DFT results

compound, symmetry, system, functional, remark, result
ZrNi3Ge2, P63/mmc, -, DFT (LDA), -, density of states within about 0.4 eV of the Fermi level 0.640 states/eV per atom
CaY2HfP4, P2/m, "Nb substituting for Hf, 1 in 4", DFT-r2SCAN, -, density of states within about 0.4 eV of the Fermi level 0.163 states/eV per atom
CaMgPd₂Si₂, No. 164, -, rev-vdW-DF2, -, density of states within about 0.4 eV of the Fermi level 0.400 states/eV per atom
Zn₃Ga₂Ge₃N₈, No. 35, "substitutional bismuth impurity at the germanium site (site 2 of 2), 1 of 6 replaced", r2SCAN+SOC, -, density of states within about 0.4 eV of the Fermi level 0.093 states/eV per atom
RuRh₃Co₂Al₆, No. 123, "neutral ruthenium vacancy defect, cell size N_atoms = 48", DFT-PBEsol, -, density of states within about 0.4 eV of the Fermi level 0.321 states/eV per atom; spin polarisation near the Fermi level 7.98 %; net spin moment of the cell 1.659 μB; largest spin moment on one atom 0.263 μB
C15 NbCo2, Fd-3m, "Ca substituting for Nb, 1 in 8", DFT-PBEsol, -, density of states within about 0.4 eV of the Fermi level 1.422 states/eV per atom
AgCuIn₄, No. 66, "neutral indium vacancy defect (site 1 of 2), cell size N_atoms = 36", DFT-HSE06, doubtful, density of states within about 0.4 eV of the Fermi level 0.312 states/eV per atom
Hf6Ti6AlIn3, Fmm2, -, DFT-PBEsol, -, density of states within about 0.4 eV of the Fermi level 1.007 states/eV per atom; energy of mixing from Hf3Ti3Al2 and Hf3Ti3In2 in the Pmm2 structure 3.056 meV/atom
Ti4Mo, P-1, "neutral Ti vacancy (next to 4 Mo and 10 Ti), 30-atom cell", r2SCAN+SOC, -, density of states within about 0.4 eV of the Fermi level 1.284 states/eV per atom
TaCo₄Ag, No. 216, "neutral silver on the cobalt site, cell size N_atoms = 24", DFT-HSE06, -, density of states within about 0.4 eV of the Fermi level 0.333 states/eV per atom; spin polarisation near the Fermi level 5.30 %; largest spin moment on one atom 1.964 μB
Sc3Rh4Zn, R-3m, "Hf substituting for Sc (14-fold site), 1 in 12", DFT-HSE06, -, density of states within about 0.4 eV of the Fermi level 0.222 states/eV per atom
rocksalt indium arsenide, -, "substitutional platinum impurity at the indium site, 1 of 16 replaced", DFT-r2SCAN, -, density of states within about 0.4 eV of the Fermi level 0.465 states/eV per atom
NiCu2Al, I-4m2, "neutral Cu vacancy (site 1 of 2), 32-atom cell", HSE12s, -, density of states within about 0.4 eV of the Fermi level 0.300 states/eV per atom
RhPt₃Sb₈, No. 148, -, DFT-r2SCAN, doubtful, density of states within about 0.4 eV of the Fermi level 0.370 states/eV per atom
Hf5Nb3In4, Cm, -, OFR2, "doubtful: the average over energy may be far from the value at the Fermi level itself, and can even change the other way", density of states within about 0.4 eV of the Fermi level 0.804 states/eV per atom
RhHg₂, No. 123, "substitutional zinc impurity at the mercury site, 1 of 16 replaced", DFT-HSE06, -, density of states within about 0.4 eV of the Fermi level 0.282 states/eV per atom
YRhAl₅, No. 123, "neutral helium interstitial, cell size N_atoms = 56", DFT (LDA), doubtful, density of states within about 0.4 eV of the Fermi level 0.250 states/eV per atom
Y4SbAsSe2, P2/m, "Ge substituting for As, 1 in 4", DFT-HSE06, -, density of states within about 0.4 eV of the Fermi level 0.292 states/eV per atom
Hf3GeCN, P-3m1, "Al substituting for Ge, 1 in 6", DFT-HSE06, -, density of states within about 0.4 eV of the Fermi level 0.239 states/eV per atom
Hf3RhCo2, P4/mmm, "Fe substituting for Co, 1 in 8", MVS, -, density of states within about 0.4 eV of the Fermi level 0.594 states/eV per atom; spin polarisation near the Fermi level 31.96 %
TaPd, No. 129, -, HISS, -, density of states within about 0.4 eV of the Fermi level 0.351 states/eV per atom
Mn2NiGe, P4/mmm, "neutral Mn-on-Ge antisite, 32-atom cell", DFT-PBEsol, doubtful, density of states within about 0.4 eV of the Fermi level 0.896 states/eV per atom; spin polarisation near the Fermi level 0.02 %; net spin moment of the cell 33.22 μB; largest spin moment on one atom 2.354 μB
Mg₃IrZn₈, No. 8, -, DFT-PBEsol, -, density of states within about 0.4 eV of the Fermi level 0.224 states/eV per atom
SrCr₂As₂, No. 139, "neutral chromium on the arsenic site, cell size N_atoms = 25", AM05, not the ground state; doubtful, density of states within about 0.4 eV of the Fermi level 0.895 states/eV per atom; spin polarisation near the Fermi level 6.39 %; net spin moment of the cell 14.56 μB; largest spin moment on one atom 2.296 μB
Ge₅Si₃C₆, No. 8, "substitutional aluminum impurity at the silicon site (site 3 of 3), 1 of 9 replaced", DFT (LDA), -, density of states within about 0.4 eV of the Fermi level 0.139 states/eV per atom
Ta₂Nb₃VC₃, No. 156, "neutral vanadium vacancy defect, cell size N_atoms = 36", r2SCAN+SOC, -, density of states within about 0.4 eV of the Fermi level 0.426 states/eV per atom
Zr₃Ti₃N, No. 1, -, DFT-PBEsol, -, density of states within about 0.4 eV of the Fermi level 1.115 states/eV per atom; energy of mixing from Zr6N and Ti6N in the P-31m structure 37.85 meV/atom
MgYRh, No. 62, "substitutional silver impurity at the magnesium site, 1 of 8 replaced", DFT-PBEsol, -, density of states within about 0.4 eV of the Fermi level 0.490 states/eV per atom
BaAgBi, No. 187, -, r2SCAN+SOC, doubtful, density of states within about 0.4 eV of the Fermi level 0.199 states/eV per atom
TlPdF₃, No. 221, "neutral fluorine vacancy defect, cell size N_atoms = 40", DFT-r2SCAN, -, density of states within about 0.4 eV of the Fermi level 0.288 states/eV per atom
BaAuGe, No. 194, "substitutional indium impurity at the gold site, 1 of 8 replaced", DFT-HSE06, -, density of states within about 0.4 eV of the Fermi level 0.510 states/eV per atom
BaHfAs2, R-3m, "neutral As vacancy, 28-atom cell", OFR2, -, density of states within about 0.4 eV of the Fermi level 0.343 states/eV per atom